Calculated properties

| Crystal | System | Functional | Remark | Log10 of the binding constant at 25 °C |
|---|---|---|---|---|
| [CeCl(H2O)7]3+ + Cl- = [CeCl2(H2O)6]2+ + H2O (aqueous) | - | ωB97M-V/C-PCM//B3LYP-D4 with no outer waters | the same calculation in ωB97M-V/SMD missed its lab check | 14.0 |
| aqueous-phase ligand exchange [Cu(H2O)6]²⁺ + C7H5O2⁻ → [Cu(C7H5O2)(H2O)5]⁺ + H2O | ligand, in any protonation state: benzoate | LC-ωPBE-D3(BJ)/SMD//B3LYP-D4 with no outer waters | the same calculation in ωB97M-V/SMD missed its lab check; the method's mean absolute error on like measurements is 8.8 log units | 9.6 |